First-principles data

crystal & symmetry & system & theory & remark & result \\
\hline
Bi3CoO6 & P1 & - & PBE+U & - & net magnetic moment μ 0.0 Bohr magnetons per atom \\
GdMn2GeC & No. 63 & - & PBE+U & - & a-axis lattice constant 3.788 Å; b lattice parameter 10.74 Å; cell length c 7.184 Å \\
cubic ScN & - & - & GGA-PBE & - & Hill-averaged shear modulus G_H 158.6 GPa; Hill Young's modulus E_H 377.0 GPa; second-order elastic constant C11 395.5 GPa; second-order elastic constant C12 104.7 GPa; second-order elastic constant C44 168.1 GPa; Poisson's ratio from the Hill-averaged bulk and shear moduli 0.188 \\
BaCaTi2O6 & No. 25 & cell parameters taken from BaSrTi2O6 & GGA-PBEsol & without LO-TO splitting & highest optical phonon frequency at Γ 778 cm-1 \\